Computed values

formula  space group  theory  result
Pb$_{2}$DyNa  P4/mmm  DFT-r2SCAN  mass density 8.86 g/cc; formation energy with respect to competing phases 70 meV/atom; D(E$_{F}$) 0.50 per eV per atom
CaGeI$_{4}$  P2$_{1}$/m  r2SCAN+rVV10  mass density 4.54 g/cc; formation energy with respect to competing phases 4 meV/atom; E$_{coh}$ 3.09 eV/atom
YbNiC2  Amm2  DFT-r2SCAN  mass density 8.91 g/cc; formation energy with respect to competing phases -94 meV/atom; E$_{coh}$ 5.84 eV/atom; D(E$_{F}$) 1.19 per eV per atom
cubic CaRbCl$_{3}$  -  r2SCAN+rVV10  mass density 2.54 g/cc; formation energy with respect to competing phases 22 meV/atom; E$_{coh}$ 4.02 eV/atom